DFT results

diamond cubic elemental silicon, (Sn_{Si}–Fe_{i}) defect complex, charge +1, spin 3/2, about C2v symmetry, nucleus: Si with 4 Si at 2.34 to 2.36 Å, 4.55 Å from the atom with the most spin, mean of 4 alike by DFT-HSE06 (remark: the isotropic part lacks core polarization) -> smallest-magnitude principal value of the ²⁹Si hyperfine tensor -2.61 MHz, ²⁹Si A-tensor principal component of second-largest magnitude -2.72 MHz, ²⁹Si A-tensor eigenvalue of greatest magnitude -3.94 MHz
4H-carborundum, (B_{Si}–O_{C}) defect complex, 4H polytype, charge 0, spin 1/2, on the hexagonal site of C and the quasi-cubic site of Si, about Cs symmetry, nucleus: Si with 1 O at 1.85 Å and 3 C at 1.85 to 1.86 Å, 3.6 Å from the atom with the most spin, mean of 2 alike by DFT-HSE06 (remark: rough, as it's sensitive to the k-mesh; the isotropic part lacks core polarization) -> smallest-magnitude principal value of the ²⁹Si hyperfine tensor -13.6 MHz, ²⁹Si A-tensor principal component of second-largest magnitude -14.3 MHz, ²⁹Si A-tensor eigenvalue of greatest magnitude -25.3 MHz